Simulation summary

When triclinic Al7YLu8O24 in No. 2 is calculated with PBE0, the D_calc is 8.21 g/cm³ and the formation energy with respect to competing phases is 75 meV per atom.
When the (011) surface plane of orthorhombic Ca4Al6O14 in No. 42 is calculated with DFT (r2SCAN), the surface energy γ is 1.40 J/m².